DFT results

[HSE06 on r²SCAN geometries] InGaZnO4 (amorphous, low density, 5.53 g/cm³), Zn atom (bonded to 4 O at 1.89 to 1.99 Å), melt-quench model no. 6, without defects (remark: such values missed their lab check; a learned potential made the glass): quadrupole coupling C_Q of ⁶⁷Zn = 31.4 MHz